Calculations on the (110) surface of perovskite KNiF3 (space group Pm-3m) (ending in half a plane of F over KNiF, from the bulk band edges) with r2SCAN+U yield an E_vac − E_VBM of 8.21 eV.
Calculations on ordered Sr0.5Ca0.5MoO4 (101) (space group I-4m2, no. 119) (Sr-terminated, with 2 O beneath, from the bulk band edges) with r2SCAN yield an E_vac − E_VBM of 6.12 eV.
With r2SCAN, we obtain for the (100) surface of ZnAl4O7 (space group C2/c) (ending in half a plane of ZnO over AlO2, from the bulk band edges) an E_vac − E_VBM of 7.59 eV.
Calculations on the (101) surface of La2IrO5 (space group I4/m) (ending in O over O and La, from the bulk band edges) with r2SCAN yield an E_vac − E_VBM of 4.77 eV.
With HSE06, we obtain for Ag2ZnGeTe4 (112) (space group I-4, no. 82) (terminated by a half-occupied layer of Te, with 2 Te and Ag2ZnGe beneath, from the bulk band edges) an E_vac − E_VBM of 5.58 eV.
With HSE06, we obtain for the (11-21) surface of CaMn2As2 (space group P-3m1) (ending in Mn over As, from the bulk band edges) an E_vac − E_VBM of 4.58 eV.
Calculations on the (100) surface of InTaF6 (space group Fm-3m) (ending in F over InTaF4, from the bulk band edges) with r2SCAN yield an E_vac − E_VBM of 7.28 eV.
With HSE06, we obtain for the (210) surface of BaSr3O4 (space group Pm-3m) (ending in BaO (out of BaSrO2) over Sr2O2, from the bulk band edges) an E_vac − E_VBM of 3.46 eV.